Computed values

clean (110) surface of tungsten, reaction [S]* + HfCpCl3 → Cl* + [S]Hf(C5H5)Cl2* (HfCpCl3 = trichloro(cyclopentadienyl)hafnium) at a full inhibitor layer of butanethiol (bound by BuSH → C4H9* + S* + ½ H2; 2.7 per nm²), 1.48 nm² of surface per supercell; rev-vdW-DF2//r²SCAN+rVV10 (remark: not checked against measurements; the separated products may be too high); reaction energy from the separated reactants to the separated products 3.70 eV
the reaction Ru(CH2CHCHCH2)(PhEt)* → Ru(CH2CHCHCH)(PhEt)* + H* on Ru(0001), PhEt: ethylbenzene; r²SCAN+rVV10//rev-vdW-DF2 (remark: this method puts whole depositions too far uphill); reaction energy E_rxn, non-interacting separate adsorbates -0.87 eV
decomposition of surface-bound CH3C(CH3)OH to surface-bound CH3C(CH2)OH and hydrogen adatom on Rh(111); r²SCAN+rVV10//rev-vdW-DF2 (remark: not checked against measurements; the slab's lower magnetic state isn't used); reaction energy E_rxn, non-interacting separate adsorbates -0.30 eV
dissociation of adsorbed N2H4 into adsorbed NH2NH and H on Mo(110) with 2.3 preadsorbed Cp ligands per nm², slab area 1.75 × 10⁻¹⁴ cm² per cell; r²SCAN+rVV10//rev-vdW-DF2 (remark: not checked against measurements); reaction energy E_rxn, non-interacting separate adsorbates -1.58 eV
Cu(CH3)* + H* -> Cu* + CH4* on copper(111); r²SCAN+rVV10//rev-vdW-DF2 (remark: this method puts whole depositions too far uphill); reaction energy E_rxn, non-interacting separate adsorbates -0.39 eV
amorphous HfO2 surface bearing 6.7 OH groups per nm², reaction Hf(NMe2)4 → HfC8H24N4(H)* (in which the surface's O-H bond parts, with what it took from the surface in brackets; Hf(NMe2)4 = tetrakis(dimethylamido)hafnium) at a full inhibitor layer of hexafluoroacetylacetone (enol) (bound by Hhfac + OH* → C5HO2F6* + H2O; 2.5 per nm²), 1.19 nm² of surface per supercell; r²SCAN+rVV10 (remark: not checked against measurements; one patch of a glass that a learned potential made; other bonds change too); reaction energy with the products still adsorbed, referenced to the separated reactants -0.33 eV
CH3CH2CH2CH3(a) → CH3CH2CH2CH2(a) + H(a) on the Al-terminated (110) face of Al3Ti; RPBE//rev-vdW-DF2 (remark: not checked against measurements); reaction energy E_rxn, non-interacting separate adsorbates 0.84 eV
reaction IrCp(CO)2* + H* → Ir(CO)2* + CpH* on Ir(211); rev-vdW-DF2 (remark: this method puts whole depositions too far uphill; a pose with a barely broken bond is lower); reaction energy E_rxn, non-interacting separate adsorbates -0.50 eV
reaction Ti(CH3CH(CH3)O)(NH)* → Ti(CH3CH(CH3)O)* + NH* on N/Ti-terminated TiN(100); RPBE//rev-vdW-DF2 (remark: this method puts whole depositions too far uphill); reaction energy E_rxn, non-interacting separate adsorbates 2.24 eV
reaction HiPr-amd* → iPr-amd* + H* on Al-terminated θ-CuAl2(001), HiPr-amd: N,N'-diisopropylacetamidine, iPr-amd: N,N'-diisopropylacetamidinate; optB88-vdW//rev-vdW-DF2 (remark: not checked against measurements); reaction energy E_rxn, non-interacting separate adsorbates -0.24 eV
otherwise bare Si0.75Ge0.25(001)-2×1 surface, biaxially strained by −1.0% to match the in-plane lattice of Si, reaction H* + H* → H2(g) (recombinative desorption) at the two atoms of one dimer (Si-H and Ge-H), slab model with a 2.36 nm² lateral cell; HSE06-D3(BJ)//r²SCAN+rVV10 (remark: not checked against measurements; one random arrangement of the alloy; other bonds change too; the surface rearranged as it relaxed); reaction energy with products at infinite separation 1.55 eV; ΔEr to the adsorbed product state, prior to desorption 1.45 eV; desorption energy E_des (gaseous product) 0.11 eV
Ta(NH3)I2* dissociation to Ta(NH3)I* + I* over ε-TaN(10-11) with N termination; r²SCAN+rVV10//rev-vdW-DF2 (remark: this method puts whole depositions too far uphill); reaction energy E_rxn, non-interacting separate adsorbates -0.12 eV